{"compound": "tetragonal Ca2ScRh4As3 (001) surface", "space_group": "P-4m2", "system": "top layer a half layer of Rh, then Ca", "method": "DFT-r2SCAN", "work function [eV]": 3.26}